{"formula": "Rh2Si", "sg": "Pnma, #62", "case": "(101)-oriented surface, outer planes as cut: Si/Rh/Rh/Rh at depths of 0.0/0.2/0.5/0.7 Å, number 1 by rising energy of 2 such terminations, which differ deeper down, axes: 5.5 × 3.9 × 7.4 Å", "xc": "rev-vdW-DF2", "remark": "not checked against measurements", "surface energy per unit area (at mid-range chemical potentials) [J m-2]": 2.2, "surface energy per unit area (Si-poor limit) [J m-2]": 2.4, "surface energy per unit area (Si-rich limit) [J m-2]": 2.1}
{"formula": "T-phase (P42/nmc) HfO2 (110) film with 6 layers of metal ions and vacuum on both sides", "case": "H2O adsorbed on both surfaces at 4 per 26 Å² each, indexed to lattice parameters 3.6, 3.6 and 5.2 Å", "xc": "PBEsol on r²SCAN+rVV10 geometries", "remark": "the same calculation in r2SCAN+rVV10 missed its lab check", "surface energy per unit area (mean of both faces, relative to the crystal and free H2O at 0 K) [J m-2]": -1.2}
{"formula": "a free-standing (110) film of 8 cation layers cut from cubic (fluorite, Fm-3m) CeO2", "case": "with 6 H2O taken up on each face per 42 Å² cell", "xc": "r²SCAN on r²SCAN+rVV10 geometries", "remark": "the same calculation in r2SCAN+rVV10 missed its lab check", "surface energy per unit area (mean of both faces, relative to the crystal and free H2O at 0 K) [J m-2]": -0.8, "binding energy per adsorbed H2O relative to the pristine film (negative for favorable binding) [eV]": -0.854}
{"formula": "substrate-free Hf0.5Zr0.5O2 film 5 cation layers thick, cut parallel to the (111) plane of the monoclinic P21/c crystal", "case": "clean slab, Hf planes alternating with Zr planes, in-plane lattice optimized, areas referred to the as-cut slab", "xc": "one-shot HSE06 on r²SCAN+rVV10 orbitals and geometries", "remark": "not checked against measurements", "surface energy per unit area (mean of both faces) [J m-2]": 1.2, "E_rel (reference: bulk monoclinic P21/c) [meV per cation]": 375.3}
{"formula": "freestanding rutile-type SnO2 (P42/mnm) nanosheet with (101) faces and a thickness of 6 cation layers", "case": "-2% equibiaxial strain, adsorbate-free", "xc": "r²SCAN on r²SCAN+rVV10 geometries", "remark": "not checked against measurements", "surface energy per unit area (mean of both faces, relative to the equally strained crystal) [J m-2]": 1.7, "energy relative to the bulk rutile (P42/mnm) phase without strain [meV per cation]": 490.8, "energy of the equally strained crystal that it was cut from relative to the bulk rutile (P42/mnm) phase without strain [meV per cation]": 39.3, "unsigned vacuum potential jump ΔV_vac between opposite faces [eV]": 0.00}
{"formula": "a free-standing (110) film of 8 cation layers cut from anatase (I41/amd) TiO2", "case": "bare", "xc": "LDA on r²SCAN+rVV10 geometries", "remark": "not checked against measurements", "surface energy per unit area (mean of both faces) [J m-2]": 1.4, "unsigned vacuum potential jump ΔV_vac between opposite faces [eV]": 0.00}
{"formula": "WSi2", "case": "(530)-oriented surface, C11b structure, unreconstructed, vicinal to (110)", "xc": "RPBE on rescaled PBEsol geometries", "remark": "not checked against measurements", "surface energy per unit area [J m-2]": 2.3}
{"formula": "substrate-free ZrO2 film 6 cation layers thick, cut parallel to the (100) plane of the antipolar Pbca crystal", "case": "Miller indices refer to a 10.1 × 5.3 × 5.1 Å cell, 2×1 supercell, clean surfaces", "xc": "LDA on r²SCAN+rVV10 geometries", "remark": "not checked against measurements", "surface energy per unit area (mean of both faces) [J m-2]": 1.9, "E_rel (reference: bulk monoclinic P21/c) [meV per cation]": 558.9, "parent-crystal ΔE vs. bulk monoclinic (P21/c) [meV per cation]": 26.4, "unsigned vacuum potential jump ΔV_vac between opposite faces [eV]": 0.00}
{"formula": "free-standing (0001)-cut membrane of corundum-structured Ga2O3 (R-3c) comprising 6 cationic layers", "case": "HF adsorbed on both surfaces at 1 per 22 Å² each, indexed to lattice parameters 5.0, 5.0 and 13.4 Å", "xc": "one-shot HSE06 on r²SCAN+rVV10 orbitals and geometries", "remark": "not checked against measurements", "surface energy per unit area (mean of both faces, relative to the crystal and free HF at 0 K) [J m-2]": 0.0, "energy relative to the bulk β (C2/m) phase and free HF at 0 K [meV per cation]": 80.6, "energy of the crystal that it was cut from relative to the bulk β (C2/m) phase [meV per cation]": 72.4, "binding energy per adsorbed HF relative to the pristine film (negative for favorable binding) [eV]": -1.385}
{"formula": "HfSi", "sg": "Pnma, #62", "case": "(101)-oriented surface, outer planes as cut: Si/Si/HfSi/Hf at depths of 0.0/0.8/1.2/2.3 Å, axes: 6.9 × 3.8 × 5.2 Å", "xc": "optB88-vdW//rev-vdW-DF2", "remark": "not checked against measurements", "surface energy per unit area (at mid-range chemical potentials) [J m-2]": 2.0}
{"formula": "IrSi", "sg": "Pnma, #62", "case": "(101)-oriented surface, outer planes as cut: Si/Ir2/Ir2/Si at depths of 0.0/0.2/1.9/2.1 Å, axes: 5.6 × 3.3 × 6.3 Å", "xc": "r²SCAN+rVV10//rev-vdW-DF2", "remark": "not checked against measurements", "surface energy per unit area (at mid-range chemical potentials) [J m-2]": 3.4}
{"formula": "3-cation-layer free-standing (0001) slab of hexagonal wurtzite AlN (P63mc)", "case": "2×2 cell, with 1 × (N³⁻ added on the positive face and N³⁻ taken off on the negative face) per 33 Å² cell", "xc": "r²SCAN+rVV10", "remark": "not checked against measurements; unsure, as the film's gap is nearly or fully closed in r2SCAN+rVV10", "surface energy per unit area (mean of both faces) [J m-2]": 3.6, "total energy minus that of bulk wurtzite (B4, P63mc) [meV per cation]": 1241.4, "ΔE_vac (P+ surface minus P− surface) [eV]": -0.14}
{"formula": "TiN", "sg": "Fm-3m, #225", "case": "(221)-oriented surface, miscut from nitrogen-terminated (111), not reconstructed, second most favorable edge in PBEsol at the middle of the chemical potential range, most undercoordinated atom N with 2 neighbors, 0.33 N atoms per period above the bulk-plus-terrace count", "xc": "LDA on rescaled PBEsol geometries", "remark": "not checked against measurements; may include a rearrangement that the flat terrace's cell can't make", "surface energy per unit area (chemical potentials midway between the pure elements' limits) [J m-2]": 5.5}
{"formula": "free-standing (10-10) film of 3 cation layers cut from hexagonal (P-3m1) La2O3", "case": "indexing cell: 3.9 × 3.9 × 6.1 Å, adsorbates: none", "xc": "one-shot HSE06 on r²SCAN+rVV10 orbitals and geometries", "remark": "not checked against measurements", "surface energy per unit area (mean of both faces) [J m-2]": 1.3, "energy relative to the bulk hexagonal (P-3m1) phase [meV per cation]": 669.4}
{"formula": "Rh", "sg": "Fm-3m", "case": "(221) surface, unreconstructed, vicinal to (111)", "xc": "r²SCAN+rVV10 on rescaled PBEsol geometries", "remark": "not checked against measurements; run without spin, though a magnetic state lies lower", "surface energy per unit area [J m-2]": 2.9}
{"formula": "MoSi2", "case": "(2 1 -1) surface plane, C11b structure, unreconstructed, vicinal to (110), third lowest-energy edge termination in PBEsol at midway chemical potentials, whose least coordinated atom is Mo with 5 neighbours, with 1 fewer Si atom per period than the crystal and its terraces would have", "xc": "LDA on rescaled PBEsol geometries", "remark": "not checked against measurements", "surface energy per unit area (chemical potentials midway between the pure elements' limits) [J m-2]": 3.3}